Simulation summary

Task: estimate the transition-state theory on r²SCAN+rVV10 result for the reaction Si-N + NH3 → Si-NH2 + H-N of one molecule with one Si-N bond in a-Si₄O₅N₂ (cleavage of one typical 1.71 Å bond between the attacked Si (bonded to 1 O, 3 N) and N (bonded to 3 Si, at 113° and 119° to the cleaved bond)) (remark: not checked against measurements; a learned potential made the glass; other bonds change too; the attacked bond doesn't fully break; no tunnelling or back reaction).
Answer: log10 of the reaction rate per bond in s⁻¹ at 400 °C, in equilibrium with the gas at 1 bar -10.3 and log10 of the reaction rate per bond in s⁻¹ at 900 °C, in equilibrium with the gas at 1 bar -3.7

Q: What does transition-state theory on r²SCAN+rVV10 give for the reaction Si-O + H2O → Si-OH + H-O of one molecule with one Si-O bond in a-Zn₂SiO₄ (one site chosen for a low-lying TS, bond length 1.6 Å, attacked Si neighbors: 4 O, leaving O neighbors: 1 Si + 1 Zn, Si–O–Zn angle: 109°) (remark: not checked against measurements; a learned potential made the glass; other bonds change too; the search is unsure in glasses with a metal; the highest of 2 saddles; no tunnelling or back reaction)?
A: The log10 of the reaction rate per bond in s⁻¹ at 400 °C, in equilibrium with the gas at 1 bar is 6.4 and the log10 of the reaction rate per bond in s⁻¹ at 900 °C, in equilibrium with the gas at 1 bar is 5.8.

Task: estimate the transition-state theory on r²SCAN+rVV10 result for the reaction Si-O + H2O → Si-OH + H-O of one molecule with one Si-O bond in a-Al₂SiO₅ (one site chosen for a low-lying TS, bond length 1.57 Å, attacked Si neighbors: 4 O, leaving O neighbors: 1 Si + 1 Al, Si–O–Al angle: 147°) (remark: not checked against measurements; a learned potential made the glass; other bonds change too; the search is unsure in glasses with a metal; the attacked bond doesn't fully break; no tunnelling or back reaction).
Answer: log10 of the reaction rate per bond in s⁻¹ at 400 °C, in equilibrium with the gas at 1 bar 6.8 and log10 of the reaction rate per bond in s⁻¹ at 900 °C, in equilibrium with the gas at 1 bar 6.1

Task: estimate the transition-state theory on r²SCAN+rVV10 result for the reaction Ta-O + NH3 → Ta-NH2 + H-O of one molecule with one Ta-O bond in a-Ta₂O₅ (single typical site: bond length 2.02 Å, Ta under attack with 6 O neighbors, departing O with 2 Ta neighbors and a bond angle of 167°) (remark: not checked against measurements; a learned potential made the glass; other bonds change too; the search is unsure in glasses with a metal; rough, as the saddle's unstable mode wasn't resolved; the attacked bond doesn't fully break; a higher saddle may lie on the way; no tunnelling or back reaction).
Answer: log10 of the reaction rate per bond in s⁻¹ at 400 °C, in equilibrium with the gas at 1 bar -8.9 and log10 of the reaction rate per bond in s⁻¹ at 900 °C, in equilibrium with the gas at 1 bar -3.1

Task: estimate the transition-state theory on r²SCAN+rVV10 result for the reaction Si-N + H2O → Si-OH + H-N of one molecule with one Si-N bond in amorphous Si₄₄N₆₂H₂₆ (a model of SiN:H at 20 at.% H concentration) (at a typical 1.8 Å bond making Si–N–Si angles of 113° and 140°, target Si bonded to 4 N, leaving N to 3 Si) (remark: not checked against measurements; the glass is a bond-switching model; the attacked bond doesn't fully break; includes a lasting rearrangement of the glass; no tunnelling or back reaction).
Answer: log10 of the reaction rate per bond in s⁻¹ at 400 °C, in equilibrium with the gas at 1 bar -9.3 and log10 of the reaction rate per bond in s⁻¹ at 900 °C, in equilibrium with the gas at 1 bar -3.1

Q: What does transition-state theory on r²SCAN+rVV10 give for the reaction Si-O + HF → Si-F + H-O of one molecule with one Si-O bond in a-MgSiO₃ (for cleavage of one typical Si–O bond of length 1.62 Å, Si center bound to 4 O, departing O bound to 1 Si and 2 Mg, angles at O of 98° and 130° to the bond) (remark: not checked against measurements; a learned potential made the glass; other bonds change too; may be several orders of magnitude too high; the search is unsure in glasses with a metal; the highest of 2 saddles; rough, as the saddle's unstable mode wasn't resolved; no tunnelling or back reaction)?
A: The log10 of the reaction rate per bond in s⁻¹ at 25 °C, in equilibrium with the gas at 1 bar is -31.6.

Q: What does transition-state theory on r²SCAN+rVV10 give for the reaction P=O + NH3 → P(NH2)-OH of one molecule with one P=O bond in PSG with a 1:8 P:Si atomic ratio (modeled as Si₃₂P₄O₇₄) (one reacting P=O bond (1.45 Å, chosen for a low TS), attacked P center bonded to 4 O in all, the bond's O to 1 P) (remark: not checked against measurements; the glass is a bond-switching model; other bonds change too; no tunnelling or back reaction)?
A: The log10 of the reaction rate per bond in s⁻¹ at 400 °C, in equilibrium with the gas at 1 bar is -3.4 and the log10 of the reaction rate per bond in s⁻¹ at 900 °C, in equilibrium with the gas at 1 bar is 0.3.

Task: estimate the transition-state theory on r²SCAN+rVV10 result for the reaction Si-O + H2O → Si-OH + H-O of one molecule with one Si-O bond in densified amorphous SiO2 (at one 1.62 Å bond picked as typical, with the attacked Si bonded to 4 O, and the leaving O to 2 Si at an angle of 137° to the bond) (remark: not checked against measurements; the glass is a bond-switching model; other bonds change too; rough, as the saddle's unstable mode wasn't resolved; the attacked bond doesn't fully break; no tunnelling or back reaction).
Answer: log10 of the reaction rate per bond in s⁻¹ at 400 °C, in equilibrium with the gas at 1 bar -7.6 and log10 of the reaction rate per bond in s⁻¹ at 900 °C, in equilibrium with the gas at 1 bar -2.3